Calculated properties

Q: What does CCSD(T)//ωB97X-D3(BJ) give for gaseous TiCl3I (name: trichloroiodotitanium) (remark: not checked against measurements; a large triples correction; probably a little low, as the bonds to iodine come out too short)?
A: The vertical electron affinity is 2.29 eV and the anion vertical detachment energy is 3.09 eV.

Task: estimate the r²SCAN result for N_O in a-Ga2O3 (O site originally coordinated by three Ga at 1.82, 1.91 and 1.95 Å, Fermi level at the CBM, relative to ½N2 and ½O2) (remark: a learned potential made the glass; not checked against measurements, and a related check on crystals missed; one site in one model).
Answer: formation energy (charge +1) 6.19 eV and formation energy (charge -1) 3.99 eV

Q: What does rev-vdW-DF2 give for the surface reaction (CH3)3CN* + O* ⟶ CH3C(CH2)(CH3)N* + OH* on the W(110) slab?
A: The C-H distance in the transition state (breaking bond) is 1.56 Å, the H-O distance in the transition state (forming bond) is 1.13 Å, the magnitude of the transition state's imaginary frequency (rigid slab) is 807 cm-1, the net Bader charge on the adsorbate in the transition state is -2.01 e and the zero-point correction to the forward barrier is -0.14 eV.

Q: What does r²SCAN give for amorphous In-Ga-Zn-O (In:Ga:Zn = 2:2:1) (undefected) (remark: such values missed their lab check, which had only other elements; a learned potential made the glass)?
A: The mean size of the quadrupole coupling C_Q of ¹¹⁵In (mean over 8 quenched samples) is 208 MHz, the mean size of the quadrupole coupling C_Q of ¹¹⁵In (lowest of 8 quenched samples) is 191 MHz, the mean size of the quadrupole coupling C_Q of ¹¹⁵In (highest of 8 quenched samples) is 229 MHz and the scatter (1σ) of the mean size of the quadrupole coupling C_Q of ¹¹⁵In (over 8 quenched samples) is 13 MHz.

Q: What does PBEsol give for cubic rocksalt (B1) ZnO doped with titanium on 2.08% of the cation sites, charge-balanced by vacancies on 2.08% of the cation sites (0 GPa, Zn46TiO48 quasirandom supercell, single configuration) (remark: the same calculation in r2SCAN+rVV10 missed its lab check)?
A: The energy relative to the wurtzite phase is 186.1 meV per formula unit.

Q: What does PBEsol on HSE06 geometries give for an interstitial hydrogen atom (H_i) in theta-Al2O3 (charge 0, spin 1/2, about Cs symmetry, nucleus: O with 4 Al at 1.82 to 2.00 Å, 2.25 Å from the atom with the most spin, mean of 2 alike) (remark: this charge is never the stable one)?
A: The isotropic ¹⁷O hyperfine coupling a is -22.5 MHz, the axial ¹⁷O hyperfine coupling b (A∥ = a + 2b) is -5.04 MHz, the quadrupole coupling eQVzz/h of ¹⁷O is -0.82 MHz and the net spin on the atom (in its Voronoi cell) is 0.030 electrons.

Q: What does optB88-vdW//r²SCAN+rVV10 give for the reaction O-H* + Ru(acac)3 → O-Ru(acac)2* + Hacac (Ru(acac)3 = tris(acetylacetonato)ruthenium) on amorphous WO3 with 4.1 OH/nm² (model of the native oxide on W) (supercell area of 1.46 nm²) (remark: r2SCAN+rVV10 missed its lab check on barriers; a higher saddle may lie on the way; an unconfirmed saddle; one patch of a glass that a learned potential made)?
A: The activation barrier (from the adsorbed state) is 0.77 eV and the transition-state energy (relative to the separated reactants) is -0.99 eV.

Q: What does r²SCAN give for an O atom (bonded to 1 In and 2 Ga; 1.97 Å from the defect) at interstitial H (charge -1; as a hydroxyl; nearest metals Zn at 2.5 Å, Zn at 2.6 Å, Ga at 2.7 Å, In at 2.8 Å and Ga at 3.0 Å) in amorphous In-Ga-Zn-O (In:Ga:Zn = 2:1:1) (remark: such values missed their lab check; a learned potential made the glass; the structure isn't a minimum in HSE06; metals trap two of the electrons, and in HSE06 such forms are almost never as stable as charge +1; includes a lasting rearrangement of the glass)?
A: The quadrupole coupling C_Q of ¹⁷O is 4.44 MHz and the field-gradient asymmetry η is 0.67.

Task: estimate the HSE06 result for a pair made of an oxygen dopant on a carbon site and a silicon-site vacancy (O_C–V_Si) in 4H-SiC (hk pair with h on the C sublattice and k on the Si sublattice, net magnetic moment 1 μB when the charge is +1 and 2 μB when it is 0) (remark: may be a broken-symmetry spin state; such values missed their lab check).
Answer: emission width at 0 K (electron capture at charge +1) 0.33 eV and emission width at 0 K (hole capture at charge 0) 0.34 eV

Task: estimate the scalar-relativistic r²SCAN result for a free pair of neutral oxygen and osmium atoms (lowest state found, repulsive part of V(R), classical collision of moving O with stationary Os, lab-frame projectile energy) (remark: not checked against measurements).
Answer: nuclear stopping cross section (at 108 eV) 41.9 eV Å², nuclear stopping cross section (at 325 eV) 80.6 eV Å², nuclear stopping cross section (at 1084 eV) 145 eV Å² and nuclear stopping cross section (at 3252 eV) 212 eV Å²

Q: What does ωB97M-V/C-PCM//B3LYP-D4 give for the aqueous cleavage of the Si-N bond of Si(OH)2-NH in the ring Si(OH)2NH(SiH2NH)2 (a cluster model of silicon nitride) by F⁻ (3 added explicit waters, c(etchant) = 1 mol/L, along the associative path) (remark: this method missed its lab check; ωB97M-V's Si-N barriers are far below those from measured etch rates)?
A: The Gibbs energy barrier at 25 °C (largest rise from the reactants or any minimum reached first) is 63.7 kJ/mol and the log10 of the Eyring rate per bond in s⁻¹ (25 °C, 1 mol/L of etchant) is 1.6.

Q: What does r²SCAN+rVV10 give for an antiparallel SnS2 bilayer undergoing an interlayer translation from the AbC AcB to the AbC BaC registry (under -2% biaxial strain, stacking listed bottom to top, anions in uppercase) (remark: not checked against measurements)?
A: The energy of a shear domain wall (Frenkel-Kontorova model) is 0.737 eV/nm, the energy of a tensile domain wall (Frenkel-Kontorova model) is 1.214 eV/nm and the width of a tensile domain wall (Frenkel-Kontorova model) is 6.97 nm.